DFT results

| Compound | Symmetry | System | Method | Remark | Result |
|---|---|---|---|---|---|
| single hafnium adatom at a close-packed step of Mo(110) | - | - | r2SCAN+rVV10 | the slab's magnetism may be an artefact | nearest-neighbor Mo distance at the step foot 2.67 Å; Bader partial charge at the base of the step 0.82 e; absolute value of the Hirshfeld magnetic moment at the step's foot 0.01 Bohr magnetons |
| monoclinic hafnium oxide | P2₁/c | C(O)-Y(Hf), charge +3, on the O site with 3 Hf at 2.04 to 2.14 Å | DFT-r2SCAN | - | ⟨q_Bader⟩ over 2 O atoms at 3.7 Å from the defect centre -1.33 e; Bader partial charge q on one oxygen atom lying 4.3 Å from the defect center -1.32 e; Bader partial charge q on one hafnium atom lying 4.4 Å from the defect center 2.65 e; Bader partial charge q on one oxygen atom lying 4.5 Å from the defect center -1.33 e; Bader partial charge q on one oxygen atom lying 4.8 Å from the defect center -1.35 e |
| α-cristobalite SiO₂(101) slab bearing 4.9 single silanols (≡Si-OH) per square nanometer of surface | - | band of the bend of OH bonded to Hf and O (mixed with the torsion of OH bonded to Si; bend of OH bonded to Hf and Si; the lower in wavenumber of 2 such; 2 modes per cell) at the reacting site after the step O-HfCl3* + H2O2 → O-HfCl2(OOH)* + HCl (earlier: HfCl4 binds at O-H and loses Cl as HCl), 1.6 nm² cell | r2SCAN+rVV10 | such values missed their lab check in r2SCAN+rVV10; the product may have lower forms; less sure, as it couples to atoms that were held | intensity-weighted ⟨ν̃_harm⟩ 630 cm⁻¹; harmonic band position after H → D exchange 472 cm⁻¹ |
| 3-atom Pd nanocluster on the CH₃-capped Si(111) surface, one CH₃ per top Si atom | - | lowest form found, unreacted with the surface | r2SCAN+rVV10 | this method missed its lab check; may include a change of the surface itself; an atom lies within the surface; includes the cost of raising sunken adatoms to the surface; includes a change of depth between the clusters; rests on an intact structure that is metastable against reacting with the surface | energy to remove one atom from the cluster as an isolated adatom -4.80 eV |
| rutile germanium dioxide | - | Pd(Ge), charge -1, spin 1/2, about C2h symmetry, nucleus: O with 2 Ge at 1.84 to 1.87 Å and 1 Pd at 1.97 Å, 1.97 Å from the atom with the most spin, mean of 2 alike | r2SCAN on HSE06 geometries | in a test radical the isotropic part was over 25% off the all-electron value | ¹⁷O isotropic hyperfine coupling constant -17.7 MHz; electron–nuclear dipolar coupling constant T for ¹⁷O (A∥ = A_iso + 2T) -2.07 MHz |
| gallium nitride | - | Ca(Ga)-Fᵢ, charge -1, spin 1/2, about C1 symmetry, nucleus: Ga with 4 N at 1.89 to 1.94 Å, 1.89 Å from the atom with the most spin | PBEsol on HSE06 geometries | - | ⁶⁹Ga quadrupole coupling constant 17.1 MHz; atomic spin population (Voronoi partitioning) 0.003 electrons |
| monoclinic ZrO2 | P21/c | Al on Zr's site next to Cl on O's site, charge -1, spin 1/2, on the O site with 3 Zr at a mean 2.09 Å, about C1 symmetry, nucleus: Zr with 7 O at 2.07 to 2.27 Å, 3.19 Å from the atom with the most spin | DD-PBE0 on HSE06 geometries | hardly checked against measurements for such a metal; the orbital term is left out, and may be large; the isotropic part lacks core polarization | Zr-91 spin-dipolar hyperfine constant A_dip (A∥ = A_iso + 2A_dip) -7.04 MHz |
| 4H-silicon carbide | P6₃mc | S(C)-Ti(Si), 4H polytype, charge +1, spin 1/2, on the quasi-cubic site of C and the quasi-cubic site of Si, about Cs symmetry, nucleus: S with 3 Si at 2.17 to 2.19 Å and 1 Ti at 2.39 Å, part of the defect, 2.39 Å from the atom with the most spin | DFT-HSE06 | not fully relaxed | CQ(³³S) 8.39 MHz; EFG asymmetry parameter η 0.09; atomic spin population (Voronoi partitioning) 0.028 electrons; s contribution to the site's PAW-sphere spin magnetisation -0.002 electrons; p-orbital spin population in the atom's PAW sphere -0.009 electrons; d-orbital spin population in the atom's PAW sphere 0.011 electrons |
| carbon | Fd3̄m | H interstitial at the (111) ISF, charge +1 | HSE06 on r2SCAN geometries (VASP) | not checked against measurements; a relaxation didn't converge | minimum segregation energy over the fault sites (E_seg < 0 when bound) -0.187 eV |
| zinc oxide | - | N(O)-Na(Zn), charge +4, C1 symmetry, local vibrational mode: the 3rd highest of 5 found about its light atoms | DFT-r2SCAN | its lab check passed, but had no case like this; further local modes may be missing | harmonic vibrational frequency 839 cm⁻¹; harmonic vibrational frequency with the defect's ¹⁴N replaced by ¹⁵N 834 cm⁻¹ |
| reaction Ru(CH2CHCHCH2)(PhEt)* → Ru(PhEt)* + CH2CHCHCH2* on Ru(10-11) | - | PhEt: ethylbenzene | r2SCAN+rVV10//rev-vdW-DF2 | the same calculation in rev-vdW-DF2 missed its lab check; an adsorbate's ring lies on the surface, and has nearly left its metal | ETS − EIS, with the adsorbed reactant as initial state 0.11 eV |
| amorphous Ga-Zn oxide (Ga:Zn = 1:2) | - | O atom (bonded to 2 Ga and 1 Zn; 3.63 Å from the defect) at interstitial H (charge -1; as a hydroxyl; nearest metals Zn at 2.3 Å, Zn at 2.4 Å, Zn at 2.4 Å, Zn at 2.7 Å and Ga at 2.9 Å) | LAK on r2SCAN geometries | such values missed their lab check; a learned potential made the glass; it may ionize in a larger cell; metals trap two of the electrons, and in HSE06 such forms are almost never as stable as charge +1; includes a lasting rearrangement of the glass | oxygen-17 quadrupolar coupling C_Q 4.81 MHz |
| free-standing rock-salt (Fm-3m) AlN(100) slab with 8 cation layers | - | 2×2 cell, with 2 HF taken up on each face per 32 Å² cell | PBEsol on r2SCAN+rVV10 geometries | not checked against measurements; it may have no barrier to the lower form; sensitive to the arrangement of H; only metastable | abs(E_vac(top face) − E_vac(bottom face)) 0.00 eV |
| HfO₂ (polar orthorhombic, No. 29) doped with Gd on 12.5% of cation sites and F on 6.25% of anion sites | - | stress-free, one quasi-random Hf28Gd4O60F4 cell | DFT-HSE06 | not checked against measurements | tr(ε∞)/3 4.25 |
| cleavage of Al(CH₃)₂Cl* into Al(CH₃)₂* and Cl* on RhAl(110) with Al/Rh termination and 5.9 preadsorbed Cl per nm² | - | 1.01 nm² cell | optB88-vdW//rev-vdW-DF2 | the same calculation in rev-vdW-DF2 missed its lab check on clean surfaces' barriers; only an estimate, as no saddle converged | transition-state level on the energy profile, with the gas-phase reactant as zero -0.31 eV; coverage-induced shift of the transition-state energy from its clean-surface value, both relative to the gas phase 1.14 eV |
| initially bare tetragonal SrTiO3(001), SrO-ended, after replacing 9.9 O per nm² by S | - | 1.21 nm² cell | r2SCAN+rVV10 | from a provisional projection; the slab may be too thin; this coverage is unstable against its neighbours, or a lower structure was missed | ⟨ICOHP⟩ of intact Ti–O back bonds, before modification, surface Ti sites taking up 1 added S -4.57 eV; final-state average ICOHP of the unbroken back bonds to O of surface Ti atoms having 1 added S neighbors -4.59 eV |
| amorphous HfO₂/monolayer MoS₂ stack | - | O atom (bonded to 3 Hf at 2.03 to 2.19 Å; 4.4 Å from the defect's centre; 6.6 Å into the amorphous HfO2 from the interface) at an O vacancy (charge +2; 5.1 Å into the amorphous HfO2 from the interface) in a stack | PBEsol ΔSCF on HSE06+D3(BJ) geometries | atoms' shifts narrowly missed their lab check; one small model of the interface; includes a wider rearrangement of the stack | ΔEB(O 1s) relative to the same atom in the defect-free system 0.84 eV; initial-state component of the O 1s CLS vs. the same atom in the defect-free cell 0.81 eV; ΔEB^final(O 1s), screening term only, vs. the same atom without the defect 0.03 eV |
| amorphous In-Ga oxide (In:Ga = 1:1) | - | H atom (neighbours In at 1.75 Å (which has 4 O), In at 1.93 Å (5 O); nearest O at 2.33 and 2.71 Å) at an O vacancy with one H 3.4 Å away (charge -1; as H on metal; the missing O was bonded to 3 In and 1 Ga; the metals nearest to the vacant site are In at 1.5 Å, In at 2.0 Å, Ga at 2.2 Å, In at 3.3 Å and Ga at 3.6 Å) | DFT-r2SCAN | such values missed their lab check, which had only other elements; a learned potential made the glass; metals trap two of the electrons, and in HSE06 such forms are almost never as stable as charge +1 | ²H quadrupolar coupling constant (C_Q) 0.085 MHz; EFG asymmetry parameter η 0.08 |
| CH₃CH(CH₂)CH₃ ligand loss from Al(CH₃CH(CH₂)CH₃)F* to give AlF* and CH₃CH(CH₂)CH₃* on the Al-terminated (100) surface of NiAl | - | - | harmonic transition-state theory on optB88-vdW//rev-vdW-DF2 | the same calculation in rev-vdW-DF2 missed its lab check on barriers; the saddle has no imaginary mode on a rigid slab; the barrier may be too low, as DFT didn't follow the whole path | lg(k_fwd/s⁻¹) at 200 °C 8.3; lg(k_fwd/s⁻¹) at 300 °C 9.0; lg(k_fwd/s⁻¹) at 400 °C 9.5; log10 of the reverse rate coefficient in s⁻¹ per surface site at 300 °C, for unit coverages of the reacting species 5.2 |
| amorphous Al₂O₃ surface at a coverage of 7.2 F atoms per nm² | - | surface Al atom (bonded to F and 4 O, and to O of the adsorbate; 1.8 Å below the adsorbate-free surface's top heavy atom) beside intact adsorbed W(CO)6, coverage 0.90 per nm² | HSE06 ΔSCF on r2SCAN+rVV10 geometries | its lab check passed, but had no case like this; one small patch, and a learned potential made the glass; the surface is metastable, as it has a lower form; its calibration, in a metal, may not carry over | Al 2p3/2 core-level binding energy (CLBE, from the surface's pre-adsorption vacuum level, aligned to one measured peak) 81.93 eV |
| amorphous In-Zn oxide (In:Zn = 1:5) | - | O atom (neighbours Zn at 1.89 Å (which has 3 O), Zn at 1.95 Å (4 O), Zn at 1.98 Å (4 O), Zn at 2.03 Å (4 O); 3.03 Å from the defect) at an O vacancy with one H 2.6 Å away (charge +1; as H on metal; the missing O was bonded to 1 In and 3 Zn; the metals nearest to the vacant site are Zn at 2.4 Å, Zn at 2.6 Å, Zn at 2.7 Å, In at 2.9 Å and Zn at 3.1 Å) | DFT-r2SCAN | not checked against measurements; a learned potential made the glass; includes a lasting rearrangement of the glass; without the cell's charged background, about 0.2 eV higher per unit of positive charge; with the core hole its sign may differ | O 1s binding energy shift in the initial-state approximation, relative to the O mean in the pristine film 0.45 eV; initial-state oxygen 1s core-electron binding energy minus that of the same atom without the defect 0.64 eV |
| non-crystalline In₂O₃ | - | O atom (bonded to 4 In; to 3 In without the defect; 2.45 Å from the defect) at an O vacancy holding one H (charge -1; as H on metal; the missing O was bonded to 3 In; nearest metals In at 1.7 Å, In at 1.9 Å, In at 2.2 Å, In at 3.3 Å and In at 3.7 Å) | LAK on r2SCAN geometries | such values missed their lab check; a learned potential made the glass; the structure isn't a minimum in HSE06; it may ionize in a larger cell; metals trap two of the electrons, and in HSE06 such forms are almost never as stable as charge +1 | oxygen-17 quadrupolar coupling C_Q 2.73 MHz |
| hexagonal La2O3 | P-3m1 | F on O's site next to N on O's site, charge -2, at a 6-fold site of O and a 4-fold site of O, C1 symmetry | HSE06 at r2SCAN's lattice | - | N–La separation averaged over 2 neighbours of the defect's nitrogen atom (70-site supercell, single-k-point sampling) 2.280 Å; F–La separation averaged over 3 neighbours of the defect's fluorine atom (70-site supercell, single-k-point sampling) 2.733 Å |
| amorphous indium-gallium oxide (1:2 In:Ga) | - | Ga atom (neighbours O at 1.93, 1.96, 2.04 and 2.08 Å; H at 1.57 Å; nearest metal Ga at 2.98 Å; 1.57 Å from the defect) at an O vacancy holding two H (charge +2; as one H on metal and a hydroxyl; the missing O was bonded to 3 Ga; nearest metals Ga at 1.8 Å, Ga at 2.3 Å, Ga at 2.7 Å, Ga at 3.0 Å and Ga at 3.0 Å) | LAK ΔSCF on r2SCAN geometries | not checked against measurements; a learned potential made the glass; without the cell's charged background, about 0.2 eV higher per unit of positive charge | EB(Ga 2p) − ⟨EB(Ga 2p, defect-free film)⟩ 0.39 eV |